DFT results

At the r2SCAN level, Zr-site Ag in hexagonal ZrB₂ (P6/mmm, #191) (chemical potentials bounded by the elemental phases or spontaneous vacancy formation, competing compounds not considered) (remark: not checked against measurements; may not be converged with the cell's size) shows a solution energy (Zr-rich, Ag from bulk Ag) of 5.96 eV and a solution energy (B-rich, Ag from bulk Ag) of 2.76 eV.
According to PBEsol on r2SCAN geometries, N-site Ge in tetragonal TiTaN₂ (I4₁/amd, #141) (ordered alloy) (remark: not checked against measurements) has a solution energy (against bulk Ge and N2) of 6.71 eV.
According to r2SCAN, Ir-site Sn in tetragonal IrO₂ (P4₂/mnm, #136) (chemical potentials bounded by the elemental phases or spontaneous vacancy formation, competing compounds not considered) (remark: not checked against measurements) has a solution energy (Ir-rich, Sn from bulk Sn) of -2.22 eV and a solution energy (O-rich, Sn from bulk Sn) of -5.08 eV.
According to PBEsol on r2SCAN geometries, an extra Rh atom in phosphosilicate glass with one P to eight Si (charge 0, mean over cells' lowest sites) (remark: not checked against measurements; the glass is a bond-switching model) has a solution energy (against bulk Rh) of 3.73 eV and a solution energy (against a free Rh atom) of -2.95 eV.
According to RPBE on r2SCAN geometries, Zr-site Bi in cubic ZrN (Fm-3m, #225) (remark: not checked against measurements) has a solution energy (against bulk Bi and bulk Zr) of 7.10 eV.
At the r2SCAN+rVV10 on r2SCAN geometries level, an extra W atom in amorphous Zr2Al2O7 (charge +4, Fermi level at mid-gap, mean over cells' lowest sites) (remark: not checked against measurements; a learned potential made the glass) shows a solution energy (against bulk W) of 1.71 eV and a solution energy (against a free W atom) of -6.65 eV.
At the r2SCAN level, amorphous La₂Si₂O₇ with one added La atom (total charge +3, E_F halfway between the band edges, sample mean over cells with the metal at each cell's lowest-energy site) (remark: not checked against measurements; a learned potential made the glass) shows a solution energy (against bulk La) of -4.83 eV and a solution energy (against a free La atom) of -8.76 eV.
At the r2SCAN level, Cl at a vacancy trap on the Si sublattice of cubic Ni₃Si (Pm-3m, #221) (vacancy creation plus Cl insertion beside 12 Ni, HCl dissociating to supply Cl and give off H₂, removed Si at the pure element's chemical potential) (remark: not checked against measurements) shows a solution energy (without zero-point energy) of 5.52 eV and a solution energy (with zero-point energy) of 5.49 eV.
At the HSE06 on r2SCAN geometries level, an extra Nb atom in hydrogenated amorphous silicon carbonitride (SiCN:H) with 39% H (charge +2, Fermi level at mid-gap, mean over cells' lowest sites) (remark: not checked against measurements; the glass is a bond-switching model; the glass settled further in some cells) shows a solution energy (against a free Nb atom) of -2.53 eV.
At the optB86b-vdW on r2SCAN geometries level, Rh-site Sn in cubic RhAl (Pm-3m, #221) (chemical potentials bounded by the elemental phases or spontaneous vacancy formation, competing compounds not considered) (remark: not checked against measurements; may not be converged with the cell's size) shows a solution energy (Rh-rich, Sn from bulk Sn) of 4.72 eV and a solution energy (Al-rich, Sn from bulk Sn) of 2.99 eV.
At the RPBE on rescaled r2SCAN geometries level, He trapped at a vacancy in Pt (Fm-3m) (He next to 12 Pt, including the vacancy's formation, He taken from He gas) (remark: not checked against measurements; run without spin, though r2SCAN would give the crystal moments) shows a solution energy (without zero-point energy) of 1.91 eV and a solution energy (with zero-point energy from r2SCAN) of 2.00 eV.
At the optB86b-vdW on r2SCAN geometries level, Ta-site Fe in trigonal Ta₂N (P-31m, #162) (chemical potentials bounded by the elemental phases or spontaneous vacancy formation, competing compounds not considered) (remark: not checked against measurements) shows a solution energy (Ta-rich, Fe from bulk Fe) of 2.02 eV and a solution energy (N-rich, Fe from bulk Fe) of 0.47 eV.
At the RPBE on r2SCAN geometries level, a substitutional Sc impurity in cubic W (Im-3m, #229) (remark: not checked against measurements) shows a solution energy (against bulk Sc) of 0.23 eV.
At the RPBE on r2SCAN geometries level, interstitial Sc in Ta5N6 (P63/mcm) (remark: not checked against measurements) shows a solution energy (against bulk Sc) of -0.92 eV.
According to r2SCAN, a substitutional Ti impurity in cubic Ag (Fm-3m, #225) (remark: not checked against measurements) has a solution energy (against bulk Ti) of 0.64 eV.
According to r2SCAN, Rh-site Ru in orthorhombic RhSi (Pnma, #62) (chemical potentials bounded by the elemental phases or spontaneous vacancy formation, competing compounds not considered) (remark: not checked against measurements) has a solution energy (Rh-rich, Ru from bulk Ru) of 0.51 eV and a solution energy (Si-rich, Ru from bulk Ru) of -1.18 eV.
At the r2SCAN level, Br at a vacancy trap on the Al sublattice of tetragonal TiAlN₂ (I4₁/amd, #141) (Br next to 6 N, 3 Ti and 1 Al, one Ti atom on a site of Al after leaving its own, vacancy formation included, Br reservoir Br₂ gas, removed Al relative to elemental Al) (remark: not checked against measurements) shows a solution energy (without zero-point energy) of 8.83 eV and a solution energy (with zero-point energy) of 8.87 eV.
At the PBEsol on r2SCAN geometries level, Ti-site Nb in hexagonal Ti₂AlC (P6₃/mmc, #194) (remark: not checked against measurements) shows a solution energy (against bulk Nb and bulk Ti) of 0.24 eV.
According to DD-PBE0 on r2SCAN geometries, an additional W atom in organosilicate glass (SiCOH) containing one CH3 group for every three Si (total cell charge 0, mean over cells of the lowest-energy site) (remark: not checked against measurements; the glass is a bond-switching model) has a solution energy (against a free W atom) of -1.87 eV.
At the HSE06 on r2SCAN geometries level, amorphous MgAl₂O₄ with one added La atom (total charge +1, E_F halfway between the band edges, sample mean over cells with the metal at each cell's lowest-energy site) (remark: not checked against measurements; a learned potential made the glass; charge or spin leaves the guest in some cells) shows a solution energy (against a free La atom) of -4.76 eV.
According to r2SCAN, a substitutional Y impurity in cubic Al (Fm-3m, #225) (remark: not checked against measurements) has a solution energy (against bulk Y) of -0.23 eV.
At the RPBE on r2SCAN geometries level, Ru-site Mg in cubic RuTi (Pm-3m, #221) (remark: not checked against measurements) shows a solution energy (against bulk Mg and bulk Ru) of 2.12 eV.
At the DD-PBE0 on r2SCAN geometries level, amorphous La₂Hf₂O₇ with one added Al atom (total charge +1, E_F halfway between the band edges, sample mean over cells with the metal at each cell's lowest-energy site) (remark: not checked against measurements; a learned potential made the glass; charge or spin leaves the guest in some cells) shows a solution energy (against a free Al atom) of -4.03 eV.
At the PBEsol on r2SCAN geometries level, Rh on N's site in VN (P-6m2) (rich limits set by the pure elements or spontaneous vacancies, ignoring other compounds) (remark: not checked against measurements; may not be converged with the cell's size) shows a solution energy (V-rich, Rh from bulk Rh) of 6.80 eV and a solution energy (N-rich, Rh from bulk Rh) of 9.56 eV.